Simulation summary

tetragonal Cu2Ni3Pb (P4/nmm) / r2SCAN meta-GGA / rigidity modulus 31 GPa / elastic modulus 83 GPa
monoclinic As3In3MgTe (C2/m) / r2SCAN+rVV10 / E_form -0.4 eV per atom
hexagonal SSe3W2 (P63/mmc) / HSE06 hybrid DFT / calculated direct band gap 1.78 eV / calculated fundamental gap including spin–orbit effects 1.40 eV
SrLa2AlThN3 (I4mm) / r2SCAN meta-GGA / calculated energy band gap 0.0 eV
NdMg2Ni9 (R-3m) / r2SCAN meta-GGA / ρ_calc 7.52 g/cm³ / E_compound − E_competing phases 2 meV atom⁻¹ / electronic density of states at the Fermi level N(EF) 0.67 per eV per atom
monoclinic As2Ba4Se (Cc) / r2SCAN meta-GGA / ρ_calc 5.20 g/cm³ / E_compound − E_competing phases -27 meV atom⁻¹ / cohesion energy 4.01 eV per atom
monoclinic MgO6V2 (C2/c) / r2SCAN+U / B0 60 GPa
orthorhombic GeSr (P212121) / r2SCAN meta-GGA / ρ_calc 4.65 g/cm³ / E_compound − E_competing phases 68 meV atom⁻¹ / cohesion energy 3.49 eV per atom